Simulation summary

crystal & symmetry & measured & theory & formation enthalpy [eV per atom] \\
\hline
WOCl2 & P63/m & WOCl2 (phase not stated): formation enthalpy = -648 kJ/mol (298 K) & r²SCAN+rVV10 & -1.4 \\
GaOs2O6 & P21/c & - & DFT (r2SCAN) & -1.3 \\
monoclinic Fr$_2$ZrCdPo$_4$ & C2, #5 & - & r²SCAN+rVV10 & -0.8 \\
orthorhombic PbBiAuO$_2$ & Cmcm, #63 & - & r²SCAN+rVV10 & -0.8 \\
tetragonal BaCu$_2$Sb$_2$ & I4/mmm, #139 & - & DFT (r2SCAN) & -0.5 \\
rhombohedral TlRuF$_6$ & R$\bar{3}$, #148 & - & r²SCAN+rVV10 & -2.1 \\
tetragonal Rh$_2$BeAl$_2$ & P4/nmm, #129 & - & DFT (r2SCAN) & -0.8 \\
B7C2N7 & Fmm2 & - & DFT (PBE) & -1.0 \\
cubic La$_3$CBi & Pm$\bar{3}$m, #221 & - & DFT (r2SCAN) & -0.6 \\
orthorhombic DyGa & Cmcm, #63 & - & DFT (PBE) & -0.6 \\
tetragonal spinel Mn$_2$TiO$_4$ & - & formation enthalpy = -1750 kJ/mol (tetragonal, 298 K) & r²SCAN+U & -2.6 \\
tetragonal Nb$_5$Se$_4$ & I4/m, #87 & - & r²SCAN+rVV10 & -0.8 \\
Zr2CAs & R-3m & - & DFT (r2SCAN) & -1.1 \\
CaMgNi6C2 & Fm-3m & - & DFT (PBE) & -0.1 \\
tetragonal KTaF$_6$ & P4$_2$/mcm, #132 & - & DFT (r2SCAN) & -3.5 \\
Sc3In3Sn4 & Amm2 & - & DFT (r2SCAN) & -0.4 \\